B2 Ir2 Th1 (Fddd) | DFT (r2SCAN) | net magnetic moment μ 0.00 μ_B/atom
Co1 Fe3 O7 Rb1 (P3) | r2SCAN linear response | energy width of the spin-wave dispersion from a linear-response (LR) calculation 253 meV | θCW (linear response) -1454 K | spin-wave velocity vsw from linear-response theory 53.5 km s⁻¹
copper(II) fluoride (Pbcn) | r2SCAN+D4 | net magnetic moment μ 0.00 μ_B/atom
Cs2SiH2Br4 (P4/mmm) | r2SCAN+rVV10 | V/N 32.4 Å^3/atom
Ba1 K2 Po2 (P-3m1), temperature: 300 | Boltzmann equation in PET-MAD, on a structure that the potential relaxed and DFT didn't | off-diagonal share of the lattice thermal conductivity at 300 K in an MLIP-based BTE calculation 4 % | 4ph share of the total scattering rate of heat-carrying phonons at 300 K (phonon BTE with an ML potential) 10 % | κ-weighted median phonon MFP (MLIP, BTE, 300 K) 17.9 nm
La2 Np1 O6 (C2/m) | DFT (r2SCAN) (remark: the magnetic order is undecided) | largest atom-resolved magnetic moment 0.96 μ_B | μ0M 0.09 T | lowest energy among non-FM spin configurations, referenced to FM 0.0 meV per magnetic atom
iron diantimonide (Pnnm) | DFT (r2SCAN) | largest atom-resolved magnetic moment 2.03 μ_B | μ0M 0.00 T | unsigned degree of spin polarisation at EF 0.0 %
Bi1 Cs1 Fe1 I7 (R3m) | DFT (PBE) | density 4.27 g/cm3 | energy relative to competing phases 32 meV atom⁻¹ | cohesive energy per atom 2.31 eV/atom